Simulation summary

CsRbSe (space group P4/nmm, no. 129) was studied in MS-B86bl, where its effective mass of electrons equals 0.32 mₑ.

Within r2SCAN, Ba7CaO8 (space group P-6m2) is found to have an effective mass of electrons of 0.61 mₑ.

SrCa3S4 (space group P4/mmm, no. 123) was studied in LMBJ (remark: doubtful), where its effective mass of electrons equals 0.51 mₑ.

Within PBEsol, SrCaAsBr (space group R3m) is found to have an effective mass of electrons of 0.42 mₑ.